Calculated properties

Compound  Space group  System  Functional  Remark  Result
Mg2CdZnSe4  I-42m  -  r2SCAN meta-GGA  -  reciprocal of the direction-averaged inverse hole effective mass 0.408 m0
BiTeF  P3m1, trigonal  -  r²SCAN+rVV10  -  formation enthalpy -1.2 eV atom⁻¹
InSc2Zr  P4/mmm, tetragonal  -  r2SCAN meta-GGA  -  basal-plane resistivity due to electron-phonon scattering at room temperature 33.44 μΩ-cm; phonon-limited resistivity along the c axis at room temperature 93.47 μΩ-cm; EPC constant λ 0.476; 300 K electron mean free path 3.740 nm
Y2Co2Ga  Immm, orthorhombic  -  RPA@r²SCAN  -  formation enthalpy -0.4 eV atom⁻¹
Y3PdIn2  P-3m1, trigonal  -  DFT-LDA  -  density of states within about 0.2 eV of the Fermi energy 0.849 states/eV per atom
Pd4Zn2InSn  P4/mmm, tetragonal  -  HSE06 hybrid DFT  -  V/N 16 Å^3/atom
Zr3Te3SSe2  Cm, monoclinic  -  r2SCAN meta-GGA  doubtful: it includes the strain energy of another functional's geometry  excess enthalpy over a mechanical mixture of Cm Zr3S4Se2 and Cm Zr3Te4Se2 7.866 meV atom⁻¹
In2GaPSb2  P3m1  -  GGA-PBEsol  -  formation enthalpy -0.1 eV atom⁻¹
ordered Sn0.8Ge0.2S  I4, tetragonal  -  HSE06 hybrid DFT  -  crystallographic density Dx 4.861 g/cm^3; mean distance to the closest neighbouring atom 2.656 Å; unit-cell edge length a 9.129 Å; c 5.802 Å; S-site bond length averaged over the 6 nearest neighbours 2.901 Å
WAl  P4/nmm, tetragonal  -  r2SCAN meta-GGA  -  crystallographic density Dx 11.40 g/cm^3; mean distance to the closest neighbouring atom 2.693 Å; unit-cell edge length a 3.248 Å; c 5.821 Å; Al-site bond length averaged over the 14 nearest neighbours 2.903 Å
RbIrSe2  R-3m  on the lattice of KIrSe2  WC  -  theoretical electronic band gap 0.9 eV
YMn2Ga2C  P4/mmm, tetragonal  ε_[100] = -1%, uniaxial  DFT-LDA  -  density of states within about 0.2 eV of the Fermi energy 0.662 states/eV per atom; spin polarisation of the electronic states near the Fermi level -22.59 %; largest local spin magnetic moment μ_spin 1.030 μB